DFT results

formula & space group & case & method & remark & result \\
\hline
tetragonal BaIr2BP & I4mm & - & DFT-LDA & - & density of states N(E) averaged over approximately E_F ± 0.4 eV 0.289 states/eV per atom \\
Ag4AlGa & Pmc21 & - & DFT (PBEsol) & - & density of states N(E) averaged over approximately E_F ± 0.4 eV 0.249 states/eV per atom \\
tetragonal TaV2Fe3 & P4/mmm & point defect v_V^{×}, supercell size: 24 atoms & HISS & doubtful & density of states N(E) averaged over approximately E_F ± 0.4 eV 0.439 states/eV per atom \\
WPt9In2 & P4/mmm & neutral Pt vacancy (site 2 of 4), 24-atom cell & HISS & - & density of states N(E) averaged over approximately E_F ± 0.4 eV 0.299 states/eV per atom \\
beta-Mn-type Mo3Al2C & - & point defect Cd_Al, substituted fraction x = 1/8 & DFT-LDA & - & density of states N(E) averaged over approximately E_F ± 0.4 eV 0.646 states/eV per atom \\
ZrMoSi4C6 & Pmm2 & - & HSE06 hybrid DFT & - & density of states N(E) averaged over approximately E_F ± 0.4 eV 0.125 states/eV per atom \\
Ba2NiBiO6 & Fm-3m & Ge substituting for Ni, 1 in 4 & DFT-LDA & - & density of states N(E) averaged over approximately E_F ± 0.4 eV 0.574 states/eV per atom \\
monoclinic Sc4AsSbBi2 & P2/m & point defect Sn_Bi (site 1 of 2), substituted fraction x = 1/8 & HSE06 hybrid DFT & - & density of states N(E) averaged over approximately E_F ± 0.4 eV 0.181 states/eV per atom \\
tetragonal Sr2PtNSb & P4/mmm & - & r2SCAN+SOC & - & density of states N(E) averaged over approximately E_F ± 0.4 eV 0.280 states/eV per atom \\
tetragonal Fe2CoAl4 & I4/mmm & - & r2SCAN meta-GGA & doubtful: the average over energy may be far from the value at the Fermi level itself, and can even change the other way & density of states N(E) averaged over approximately E_F ± 0.4 eV 0.693 states/eV per atom \\
monoclinic NbW3S6Te2 & Cm & point defect V_S^{×} (site 4 of 6), supercell size: 24 atoms & r2SCAN+D3(BJ) & - & density of states N(E) averaged over approximately E_F ± 0.4 eV 0.348 states/eV per atom \\
trigonal Hf6PtGe2 & P31m & point defect Ag_Pt, substituted fraction x = 1/6 & r2SCAN+SOC & - & density of states N(E) averaged over approximately E_F ± 0.4 eV 0.775 states/eV per atom \\
cubic CaMgAl4 & F-43m & point defect Cd_Al, x_Cd = 25% & HISS+SOC & - & density of states N(E) averaged over approximately E_F ± 0.4 eV 0.439 states/eV per atom \\
Sc2ZrAl6 & P6/mmm & Hf substituting for Zr, 1 in 6 & DFT (PBEsol) & - & density of states N(E) averaged over approximately E_F ± 0.4 eV 0.378 states/eV per atom \\
Cu2Sb-type manganese aluminum germanide & - & point defect Bi_Ge, substituted fraction x = 1/8 & DFT-LDA & - & density of states N(E) averaged over approximately E_F ± 0.4 eV 0.489 states/eV per atom; degree of spin polarisation around E_F 5.59 %; total magnetization of the cell 19.02 Bohr magnetons; maximum local spin moment 2.747 Bohr magnetons \\
tetragonal Zr4RhGa & I422 & point defect O_i^{×}, supercell size: 24 atoms & HSE06 hybrid DFT & - & density of states N(E) averaged over approximately E_F ± 0.4 eV 0.763 states/eV per atom \\
tetragonal V2Te & P4/nmm & point defect N_Te, substituted fraction x = 1/8 & DFT-LDA & - & density of states N(E) averaged over approximately E_F ± 0.4 eV 0.811 states/eV per atom \\
monoclinic Ti4NbNi3Ge4 & Pm & - & HSE06 hybrid DFT & - & density of states N(E) averaged over approximately E_F ± 0.4 eV 0.458 states/eV per atom \\
tetragonal Ca10Bi4O3 & I4/mmm & point defect Cl_O (6-fold site), substituted fraction x = 1/6 & DFT-LDA & doubtful & density of states N(E) averaged over approximately E_F ± 0.4 eV 0.501 states/eV per atom \\
trigonal hafnium ditelluride & P-3m1 & point defect Ta_Hf, 25% Ta-doped, under -2.4% (0001) epitaxial strain & DFT-LDA & - & density of states N(E) averaged over approximately E_F ± 0.4 eV 0.402 states/eV per atom \\
cubic Mg2Sc6C & Fm-3m & - & rev-vdW-DF2 & - & density of states N(E) averaged over approximately E_F ± 0.4 eV 1.188 states/eV per atom \\
MnRh5Se8 & I-4m2 & - & r2SCAN meta-GGA & doubtful & density of states N(E) averaged over approximately E_F ± 0.4 eV 0.357 states/eV per atom; degree of spin polarisation around E_F 12.98 %; maximum local spin moment 4.095 Bohr magnetons \\
monoclinic Sn5Ge3Si4 & Pm & point defect P_Sn (site 5 of 5), substituted fraction x = 1/10 & HSE06 hybrid DFT & - & density of states N(E) averaged over approximately E_F ± 0.4 eV 0.150 states/eV per atom \\
cubic Co3CuN & Pm-3m & point defect C_N, substituted fraction x = 1/8 & r2SCAN+rVV10 & - & density of states N(E) averaged over approximately E_F ± 0.4 eV 0.519 states/eV per atom; degree of spin polarisation around E_F -61.13 %; total magnetization of the cell 39.48 Bohr magnetons; maximum local spin moment 1.646 Bohr magnetons \\